Calculated properties

Q: What does PBEsol+D3(BJ) give for the (100) surface of MgO2Zn in P-4m2 (11.3 Å film)?
A: The calculated band gap Eg is 1.80 eV.
In experiments on Mg0.5Zn0.5O (alloy), the band gap is 4.5 eV (film).

Q: What does PET-OMAD-S (machine-learned potential) give for PtW3 in Pm-3n?
A: The formation enthalpy is 0.00 eV atom⁻¹.

Task: estimate the HSE06 hybrid DFT result for a neutral Ca-on-Au antisite (next to 12 Au) in CaAu7 in Fm-3m (32-atom cell).
Answer: D(E) averaged from about 0.4 eV below to about 0.4 eV above EF 0.281 states/eV per atom

Task: estimate the HSE06 hybrid DFT result for the (001) surface of CaZnSn in Pnma (11.9 Å film) (remark: doubtful).
Answer: vacuum work function 2.44 eV